Compound	Symmetry	System	Method	Remark	Result
clean Si0.5Ge0.5(100)-p(2×2) with buckled dimers	-	surface Ge atom (bonded to 3 Si, and to Ga of the adsorbate; 0.3 Å below the adsorbate-free surface's top heavy atom) beside reacted GaMe3 (split into C2H6Ga (on Ge) and CH3 (on Si)), areal coverage of 0.82 per square nanometer	PBEsol ΔSCF on r2SCAN+rVV10 geometries	its lab check passed, but had no case like this; one random arrangement of the alloy; a 3p hole stands in for the 3d one; other products may be lower	Ge 3d5/2 BE (vs. E_vac of the adsorbate-free surface, one-point calibration to experiment) 33.84 eV; Ge 3d5/2 BE shift from the substrate signal -0.08 eV
O interstitial near the amorphous HfO2/amorphous Al2O3 interface	-	1.8 Å inside amorphous HfO2 from interface 1, 2×Al + 1×O bonding in charge state +2, 4×Al in charge state -2, Fermi level at VBM(a-HfO2), μ referenced to gas-phase O2	HISS	one site in one model; not converged with the cell's size; its depth differs with its charge; not checked against measurements	formation energy of the -1 charge state 3.85 eV; formation energy of the -2 charge state 5.41 eV
dissociation of adsorbed TiCl4 into adsorbed TiCl3 and Cl on the H-covered, Al-terminated Al3Ti(110) surface (17.1 H nm⁻²)	-	simulation cell of 1.4 nm² in the surface plane	r2SCAN+rVV10//rev-vdW-DF2	the same calculation in rev-vdW-DF2 missed its lab check on clean surfaces' barriers; the search may have missed a lower arrangement of the layer; it binds differently on the clean surface	change in transition-state energy from the clean surface, with both energies relative to the gas 0.57 eV
θ-Al2O3	C2/m	substitutional Hf impurity at the Al site paired with a vacant Al site, defect charge -1, electron spin 1/2, sites Al (CN 4, ⟨Al–O⟩ = 1.77 Å) and Al (CN 6, ⟨Al–O⟩ = 1.93 Å), point symmetry close to Cs	HSE06	-	N↑ − N↓ summed over all Al atoms -0.01 electrons; N↑ − N↓ summed over all Hf atoms 0.00 electrons; N↑ − N↓ summed over all O atoms 1.01 electrons
a free-standing (100) film of 6 cation layers cut from α-PbO2-type (Pbcn) TiO2	-	indexed on a 4.5 × 5.5 × 4.9 Å cell, with 1 H2O taken up on each face per 27 Å² cell	r2SCAN+rVV10	not checked against measurements	in-plane polar displacement of cations relative to anions at the film centre (magnitude) 0.026 Å; absolute out-of-plane polar displacement of the cations with respect to the anions at mid-film 0.000 Å
HfC	Fm-3m	substitutional Ti impurity at the Hf site	optB86b-vdW on r2SCAN geometries	not checked against measurements	solution energy of Ti relative to bulk Ti and bulk Hf 0.56 eV
gaseous GaCl2	-	name: gallium dichloride	binary-encounter-Bethe (BEB) theory on G0W0 levels//ωB97X-D3(BJ)	this method missed its lab check	peak electron-impact total ionization cross section (TICS) 9.76 Å²
[Bi(CH3N5)(OH)2(H2O)3]⁺ in aqueous solution	-	distorted octahedral, singlet, ligand bound by 1 ring N, protonated at ring N; ligand, in any protonation state: 5-aminotetrazolate	ωB97M-V/SMD//B3LYP-D4 with no outer waters	-	highest occupied molecular orbital (HOMO) energy -9.572 eV; E_LUMO (possibly a diffuse state) 0.642 eV; implicit solvation energy -333.3 kJ/mol; μ about the COM 6.38 D